crystal	space group	functional	result
AuScGe	P-6m2	r2SCAN	B_0 112 GPa
Cu4AsTe3	Fmm2	r2SCAN	formation enthalpy 0.0 eV per atom
FeFrF4	P4/mmm	r2SCAN+U	magnetic moment 0.0 μB/atom
AlBe2AgO4	P-3m1	r2SCAN	magnetic moment 0.0 μB/atom
KAsO3	I4132	r2SCAN	ρ 4.41 g/cm³; energy relative to the most stable decomposition products 142 meV atom⁻¹; cohesive energy (E_coh) 3.98 eV per atom
AuTlO	Cmmm	rev-vdW-DF2	formation enthalpy -0.3 eV per atom
BeNi2Zr	Pnma	the learned potential PET-OMATPES, at its own relaxed structure and not DFT's	MLIP-relaxed volume 12.44 Å3/atom; ML-potential energy of formation for structures optimised with the same potential -0.456 eV per atom; MLIP energy above competing phases (MLIP-relaxed structures) 6 meV atom⁻¹
Ni2Lu3La12	I4/mmm	r2SCAN	mean atomic volume 33 Å3/atom
cesium hexabromobismuthate(III)	Fm-3m	r2SCAN+rVV10	mean atomic volume 46 Å3/atom
CuPt4PdCo2	P4mm	r2SCAN	mean atomic volume 14 Å3/atom
HfFeKTe4	Cm	HSE06	theoretical minimum direct band gap 0.97 eV
EuRh2B2	I4/mmm	PBE	formation enthalpy -0.6 eV per atom
RuPdPt7Pb	I4/mmm	r2SCAN	formation enthalpy -0.1 eV per atom
Pt2BaNa2	P-3m1	PBE	magnetic moment 0.0 μB/atom
Au3CuMn5	C2	r2SCAN	max. atomic moment 4.02 μ_B; μ_0M 0.00 T; magnitude of the spin polarisation of the Fermi-level density of states 0.0 %; energy gain of the FM state over the most stable alternative spin configuration -314 meV per magnetic atom
Pt2NiCs2Se4	Fmmm	HSE06, on r2SCAN+rVV10's cells	pressure coefficient of the HSE06 band gap -56.2 meV per GPa